First-principles data

Q: What does binary-encounter-Bethe (BEB) theory on G0W0 levels//ωB97X-D3(BJ) give for gaseous RuCpH(CO)2 (name: dicarbonyl(cyclopentadienyl)hydridoruthenium) (remark: not checked against measurements)?
A: The total ionisation cross section σ_ion for 10 eV electrons is 0.470 Å², the total ionisation cross section σ_ion for 12 eV electrons is 1.70 Å², the total ionisation cross section σ_ion for 15 eV electrons is 3.88 Å², the total ionisation cross section σ_ion for 20 eV electrons is 8.76 Å², the total ionisation cross section σ_ion for 30 eV electrons is 16.1 Å² and the total ionisation cross section σ_ion for 50 eV electrons is 22.4 Å².

Task: estimate the PBEsol with a finer k-mesh on r2SCAN+rVV10 geometries result for a shorted capacitor with O-ended IrO₂(100) electrodes on both sides of monoclinic (P21/c) Hf₀.₅Zr₀.₅O₂ (001) (8 cation planes thick, ordered alloy, clamped to the polar phase's lattice, twofold axis a along the polar phase's long axis, rutile IrO2 strained to fit the film, abrupt single-domain model) (remark: not checked against measurements; the reference film became distorted at an interface).
Answer: energy relative to the same capacitor with the film in the polar phase 1 meV per formula unit

Task: estimate the B2GP-PLYP-D3(BJ)//ωB97X-D3(BJ) result for the gas-phase dissociative ionization e⁻ + ScCp2H → ScCpH⁺ + Cp + 2 e⁻ (remark: not checked against measurements).
Answer: thermodynamic threshold energy at 0 K 10.49 eV

Task: estimate the rev-vdW-DF2 result for HCO adsorbed on the MeCp-precovered Ir(211) surface (1.6 MeCp/nm²) (A = 1.82 nm²) (remark: this method missed its lab check on clean surfaces).
Answer: ΔE_form with CH₄, H₂O and H₂ gases as the energy reference 0.64 eV

Task: estimate the HSE06 ΔSCF on r2SCAN geometries result for the O atom (of those within 4 Å) whose 1s level changes most at an O vacancy (charge +2) in amorphous In-Ga-Zn-O (In:Ga:Zn = 4:2:3) (remark: not checked against measurements; a learned potential made the glass; without the cell's charged background, about 0.2 eV higher per unit of positive charge; some sites aren't minima in HSE06; some sites include a lasting rearrangement of the glass).
Answer: ΔEB(O 1s) relative to the O average in the defect-free film (mean of 24 sites) 0.46 eV, O 1s binding energy minus its mean over O atoms in the defect-free film, lowest of 24 sites -1.03 eV, O 1s core-level binding energy shift relative to the O average in the defect-free film (maximum over 24 sites) 1.54 eV, mean shift in O 1s core-electron binding energy (ΔCEBE) across the 5 sites whose first coordination shell is 2 In, 1 Ga and 1 Zn, measured from the O average in the defect-free film 0.71 eV and ΔEB(O 1s) relative to the O average in the defect-free film (mean of the 3 sites coordinated to 3 In) 0.01 eV

Task: estimate the rev-vdW-DF2 result for O₂ dissociation (O₂* → 2 O*) on Rh(211) with 1.7 preadsorbed acac ligands per nm² (1.78 nm² cell, acac: acetylacetonate) (remark: this method missed its lab check on clean surfaces' barriers; any barrier to entering the layer is left out).
Answer: Ea,app (from the gas-phase reactant) -2.08 eV

Q: What does harmonic transition-state theory on rev-vdW-DF2 give for SiH₂Cl₂* → SiHCl₂* + H* on Br-precovered, Si-terminated NbSi₂(101̄2) (6.5 Br/nm²) (A = 1.53 nm²) (remark: this method missed its lab check on clean surfaces' barriers; the surface itself rearranges; the layer rearranges into a higher form than its reference, and a lower one may exist)?
A: The log10 of the site-normalized backward rate constant in s⁻¹ at unit coverages, 300 °C is 7.2 and the log10 of the unblocked reaction probability per gas-surface encounter at 300 °C (no blocking by the layer) is -10.7.

Task: estimate the HISS result for a regular Si-O bond near the interface of SiO2 on relaxed Si0.25Ge0.75(001) (2.1 Å into the amorphous SiO2 from interface 1, total charge 0, reaction: among the atoms of Si-O + H2, a step that breaks Si-O and H-H and forms Si-H and O-H) (remark: one path at one site in one model; a more direct path may be much lower; not checked against measurements).
Answer: ΔE‡ (forward) 3.20 eV and reverse reaction barrier 1.33 eV